DFT results

VWPd4 in P4/mmm
functional: DFT (r2SCAN)
lattice constant a: 2.734 Å
lattice constant c: 11.74 Å
density: 12.49 g/cm³
mean distance to the nearest neighbour: 2.693 Å
shortest distance between two atoms: 2.652 Å

GeSi4C in #44, neutral C_Si (next to 1 C), 30-atom cell
functional: rev-vdW-DF2
density of states within about 0.4 eV of the Fermi level: 0.026 states/eV per atom